Simulation summary

Co6Ge2C in P4/mmm by r2SCAN + SOC → orbital moments (spins along c, Ge) -0.002 μB, orbital moments (spins along c, C) 0.006 μB, orbital moments (spins along a, Ge) 0.001 μB, orbital moments (spins along a, C) -0.005 μB
AgMnLa2N in P4/mmm by r2SCAN + SOC → orbital moments (spins along c, Mn) -0.007 μB, orbital moments (spins along a, Mn) 0.004 μB